Calculations on PtS (space group P42/mmc) with G0W0@r2SCAN (with r2SCAN's spin-orbit coupling added) yield a calculated direct bandgap E_g,dir (G0W0 with SOC) of 1.37 eV and a calculated direct QP gap minus fundamental QP gap (G_0W_0, SOC included) of 0.03 eV.
With G0W0@r2SCAN (with r2SCAN's spin-orbit coupling added), we obtain for B2AsP (space group I-42d, no. 122) a calculated direct bandgap E_g,dir (G0W0 with SOC) of 2.21 eV and a calculated direct QP gap minus fundamental QP gap (G_0W_0, SOC included) of 0.20 eV.
With G0W0@r2SCAN (with r2SCAN's spin-orbit coupling added), we obtain for 3R-AgScO2 a calculated direct bandgap E_g,dir (G0W0 with SOC) of 4.32 eV and a calculated direct QP gap minus fundamental QP gap (G_0W_0, SOC included) of 0.63 eV.
Calculations on CaLa2Se4 (space group I-42d, no. 122) with G0W0@r2SCAN (with r2SCAN's spin-orbit coupling added) yield a calculated direct bandgap E_g,dir (G0W0 with SOC) of 2.99 eV and a calculated direct QP gap minus fundamental QP gap (G_0W_0, SOC included) of 0.00 eV.
Calculations on Na2MgHfO4 (space group P2/m, no. 10) with G0W0@r2SCAN (with r2SCAN's spin-orbit coupling added) yield a calculated direct bandgap E_g,dir (G0W0 with SOC) of 6.86 eV and a calculated direct QP gap minus fundamental QP gap (G_0W_0, SOC included) of 0.00 eV.
Calculations on CdIn4P4Se (space group R3m, no. 160) with G0W0@r2SCAN (with r2SCAN's spin-orbit coupling added) yield a calculated direct bandgap E_g,dir (G0W0 with SOC) of 1.26 eV and a calculated direct QP gap minus fundamental QP gap (G_0W_0, SOC included) of 0.00 eV.
With G0W0@r2SCAN (with r2SCAN's spin-orbit coupling added), we obtain for Ga3AsTeSe2 (space group Cm) a calculated direct bandgap E_g,dir (G0W0 with SOC) of 1.43 eV and a calculated direct QP gap minus fundamental QP gap (G_0W_0, SOC included) of 0.21 eV.
With G0W0@r2SCAN (with r2SCAN's spin-orbit coupling added), we obtain for NaSbI4 (space group P2/c) a calculated direct bandgap E_g,dir (G0W0 with SOC) of 2.98 eV and a calculated direct QP gap minus fundamental QP gap (G_0W_0, SOC included) of 0.00 eV.
With G0W0@r2SCAN (with r2SCAN's spin-orbit coupling added), we obtain for ordered AgInSe1.5S0.5 (space group C2, no. 5) a calculated direct bandgap E_g,dir (G0W0 with SOC) of 1.17 eV and a calculated direct QP gap minus fundamental QP gap (G_0W_0, SOC included) of 0.00 eV.
With G0W0@r2SCAN (with r2SCAN's spin-orbit coupling added), we obtain for AgMg2AlTe4 (space group I-42m, no. 121) a calculated direct bandgap E_g,dir (G0W0 with SOC) of 2.99 eV and a calculated direct QP gap minus fundamental QP gap (G_0W_0, SOC included) of 0.00 eV.
With G0W0@r2SCAN (with r2SCAN's spin-orbit coupling added), we obtain for CaNbO4 (space group P-1, no. 2) a calculated direct bandgap E_g,dir (G0W0 with SOC) of 5.40 eV and a calculated direct QP gap minus fundamental QP gap (G_0W_0, SOC included) of 0.05 eV.
Calculations on Ti3SnO8 (space group Cmmm, no. 65) with G0W0@r2SCAN (with r2SCAN's spin-orbit coupling added) yield a calculated direct bandgap E_g,dir (G0W0 with SOC) of 3.45 eV and a calculated direct QP gap minus fundamental QP gap (G_0W_0, SOC included) of 0.00 eV.
With G0W0@r2SCAN (with r2SCAN's spin-orbit coupling added), we obtain for SrZn(SO3)2 (space group P21/c) a calculated direct bandgap E_g,dir (G0W0 with SOC) of 8.36 eV and a calculated direct QP gap minus fundamental QP gap (G_0W_0, SOC included) of 0.00 eV.
With G0W0@r2SCAN (with r2SCAN's spin-orbit coupling added), we obtain for Bi6TeO12 (space group R-3, no. 148) a calculated direct bandgap E_g,dir (G0W0 with SOC) of 3.89 eV and a calculated direct QP gap minus fundamental QP gap (G_0W_0, SOC included) of 0.21 eV.
With G0W0@r2SCAN (with r2SCAN's spin-orbit coupling added), we obtain for Al2Ge2O7 (space group C2/c, no. 15) a calculated direct bandgap E_g,dir (G0W0 with SOC) of 7.01 eV and a calculated direct QP gap minus fundamental QP gap (G_0W_0, SOC included) of 0.00 eV.
Calculations on B1 SrO with G0W0@r2SCAN (with r2SCAN's spin-orbit coupling added) yield a calculated direct bandgap E_g,dir (G0W0 with SOC) of 5.70 eV and a calculated direct QP gap minus fundamental QP gap (G_0W_0, SOC included) of 0.10 eV.